Simulation summary

Q: What does HSE06 give for Cu2CdSiSTe2Se (space group #8) ([100], [010] shear strain component = +2.4%)?
A: The minimum optical phonon frequency ω_min at the Γ point (imaginary modes negative) is 45.42 cm-1.

Q: What does r2SCAN give for Ag2ZnSiTe4 (space group #121)?
A: The minimum optical phonon frequency ω_min at the Γ point (imaginary modes negative) is 36.37 cm-1.

Task: estimate the LDA result for Cd2Zn2Se3Te (space group #160).
Answer: minimum optical phonon frequency ω_min at the Γ point (imaginary modes negative) 28.79 cm-1

Task: estimate the r2SCAN result for BaAuZn2Si (space group #107).
Answer: minimum optical phonon frequency ω_min at the Γ point (imaginary modes negative) 82.92 cm-1

Q: What does r2SCAN give for CdAl2SeTe3 (space group #1)?
A: The minimum optical phonon frequency ω_min at the Γ point (imaginary modes negative) is 53.60 cm-1.

Task: estimate the HSE06 result for CoAu5 (space group #65) (remark: not the ground state).
Answer: minimum optical phonon frequency ω_min at the Γ point (imaginary modes negative) 52.03 cm-1

Task: estimate the SevenNet-l3i5+D3(BJ) (machine-learned potential) result for YAlCO (space group R-3m).
Answer: minimum optical phonon frequency ω_min at the Γ point (imaginary modes negative) 100.5 cm-1

Q: What does HSE06 give for quartz-type GeO2 (ε_biax = +1.5% in the (0001) plane)?
A: The minimum optical phonon frequency ω_min at the Γ point (imaginary modes negative) is 112.4 cm-1.

Task: estimate the LDA result for K3AuI2 (space group I4/mmm).
Answer: minimum optical phonon frequency ω_min at the Γ point (imaginary modes negative) 17.24 cm-1, mean electronic dielectric constant ε_∞ 3.482, zero-frequency electronic refractive index (directional average) 1.866 and refractive index difference n_e − n_o -0.008

Q: What does HSE06 give for AuPt (space group #187)?
A: The minimum optical phonon frequency ω_min at the Γ point (imaginary modes negative) is 101.0 cm-1.

Q: What does Stillinger-Weber (force field) give for Cd2SeTe (space group R3m)?
A: The minimum optical phonon frequency ω_min at the Γ point (imaginary modes negative) is 40.80 cm-1.

Q: What does PBEsol give for In2GaTe3 (space group P-3m1)?
A: The minimum optical phonon frequency ω_min at the Γ point (imaginary modes negative) is 60.97 cm-1, the phonon-limited in-plane resistivity ρ_ab at room temperature is 22.66 micro-ohm cm, the phonon resistivity ρ_ph parallel to c at room temperature is 22.52 micro-ohm cm, the electron-phonon coupling constant λ is 0.623 and the electron MFP at room temperature is 6.192 nm.

Task: estimate the HSE06 result for BaSrCa2O2S2 (space group #156).
Answer: minimum optical phonon frequency ω_min at the Γ point (imaginary modes negative) 53.31 cm-1

Task: estimate the HSE06 result for Mg2Er (space group #227) (remark: doubtful).
Answer: minimum optical phonon frequency ω_min at the Γ point (imaginary modes negative) 71.08 cm-1

Task: estimate the AM05 result for wurtzite InN (space group P63mc) (-2.4% uniaxial strain along [11-20], other dimensions held) (remark: doubtful: the result may have an error that comes from the set-up or the analysis).
Answer: minimum optical phonon frequency ω_min at the Γ point (imaginary modes negative) 80.48 cm-1

Task: estimate the r2SCAN result for BeMgZn2S4 (space group P-42m) (-1% biaxial strain in the (100) plane).
Answer: minimum optical phonon frequency ω_min at the Γ point (imaginary modes negative) 94.35 cm-1, mean electronic dielectric constant ε_∞ 4.891 and zero-frequency electronic refractive index (directional average) 2.212

Q: What does HSE12s give for A15 Ti3Ir (space group #223)?
A: The minimum optical phonon frequency ω_min at the Γ point (imaginary modes negative) is 95.77 cm-1.

Task: estimate the r2SCAN result for Ga2Al3N5 (space group Imm2).
Answer: minimum optical phonon frequency ω_min at the Γ point (imaginary modes negative) 143.8 cm-1, κ_l,avg (300 K) 103.2 W/m·K and average lattice thermal conductivity of the isotopically pure crystal at room temperature 108.6 W/m·K

Q: What does HISS give for La2NiZn (space group Amm2)?
A: The minimum optical phonon frequency ω_min at the Γ point (imaginary modes negative) is 54.50 cm-1.

Q: What does HSE06 give for Ti2ZnAl3 (space group #166)?
A: The minimum optical phonon frequency ω_min at the Γ point (imaginary modes negative) is 98.11 cm-1.

Q: What does r2SCAN give for Al6P3As2Sb (space group #25)?
A: The minimum optical phonon frequency ω_min at the Γ point (imaginary modes negative) is 61.37 cm-1, the κ_l,avg (300 K) is 35.10 W/m·K and the average lattice thermal conductivity of the isotopically pure crystal at room temperature is 35.43 W/m·K.

Q: What does PBEsol give for InGa2Al2Sb5 (space group #8)?
A: The minimum optical phonon frequency ω_min at the Γ point (imaginary modes negative) is 39.21 cm-1.

Task: estimate the PBEsol result for VRuIr6 (space group #123).
Answer: minimum optical phonon frequency ω_min at the Γ point (imaginary modes negative) 114.1 cm-1, phonon-limited in-plane resistivity ρ_ab at room temperature 12.43 micro-ohm cm, phonon resistivity ρ_ph parallel to c at room temperature 12.84 micro-ohm cm, electron-phonon coupling constant λ 0.422 and electron MFP at room temperature 5.820 nm

Q: What does PBEsol give for Pb4CdSTe4 (space group #166) (uniaxial ε_[1-100] = +3%, ε_⊥ = 0)?
A: The minimum optical phonon frequency ω_min at the Γ point (imaginary modes negative) is 20.10 cm-1.

Q: What does PBEsol give for InGaAlN3 (space group #156) (ε_biax = -1% in the (11-20) plane)?
A: The minimum optical phonon frequency ω_min at the Γ point (imaginary modes negative) is 90.93 cm-1, the κ_l,avg (300 K) is 64.24 W/m·K, the in-plane (⊥ c) lattice thermal conductivity at room temperature is 76.69 W/m·K, the phonon thermal conductivity along the c-axis at room temperature is 39.34 W/m·K and the average lattice thermal conductivity of the isotopically pure crystal at room temperature is 65.97 W/m·K.

Q: What does PBEsol give for HfSi3C4 (space group Amm2) (on the lattice of TiSi3C4)?
A: The minimum optical phonon frequency ω_min at the Γ point (imaginary modes negative) is 123.8 cm-1.

Task: estimate the HSE06 result for RbCu3SSe (space group #156).
Answer: minimum optical phonon frequency ω_min at the Γ point (imaginary modes negative) 56.92 cm-1

Task: estimate the PBEsol result for LaPbO2Br (space group I4mm) (+1% biaxial strain in the (001) plane).
Answer: minimum optical phonon frequency ω_min at the Γ point (imaginary modes negative) 62.22 cm-1, mean electronic dielectric constant ε_∞ 5.183, zero-frequency electronic refractive index (directional average) 2.277 and refractive index difference n_e − n_o -0.107

Task: estimate the r2SCAN result for Mg2ZnTe3 (space group #9).
Answer: minimum optical phonon frequency ω_min at the Γ point (imaginary modes negative) 42.16 cm-1

Task: estimate the PBEsol result for RbSr2TaO5 (space group #71).
Answer: minimum optical phonon frequency ω_min at the Γ point (imaginary modes negative) 71.43 cm-1, mean electronic dielectric constant ε_∞ 4.017, κ_l,avg (300 K) 3.686 W/m·K, average lattice thermal conductivity of the isotopically pure crystal at room temperature 3.695 W/m·K and zero-frequency electronic refractive index (directional average) 2.004

Q: What does r2SCAN+rVV10 give for ZrHf2SSe5 (space group #156)?
A: The minimum optical phonon frequency ω_min at the Γ point (imaginary modes negative) is 18.03 cm-1.

Task: estimate the PET-OMAD-S (machine-learned potential) result for CsBe4As3 (space group #123).
Answer: minimum optical phonon frequency ω_min at the Γ point (imaginary modes negative) 59.68 cm-1, κ_l,avg (300 K) 4.090 W/m·K, in-plane (⊥ c) lattice thermal conductivity at room temperature 5.454 W/m·K, phonon thermal conductivity along the c-axis at room temperature 1.363 W/m·K and average lattice thermal conductivity of the isotopically pure crystal at room temperature 4.090 W/m·K